PW91 gives a neutral Mn vacancy in Sr2MnO4 [I4/mmm] (28-atom cell) (remark: doubtful) a net spin moment of the cell of 0.273 μB and a largest spin moment on one atom of 2.316 μB.

PBE+D3(BJ) predicts that the point defect Mg$_{Al}$ (next to 3 As and 1 P) in trigonal Ga$_{3}$Al$_{3}$P$_{2}$As$_{4}$ [P3m1] (8.33% Mg) (remark: doubtful: a missing or small moment may come from starting with too little spin, or none) has a net spin moment of the cell of 0.000 μB and a largest spin moment on one atom of 0.000 μB.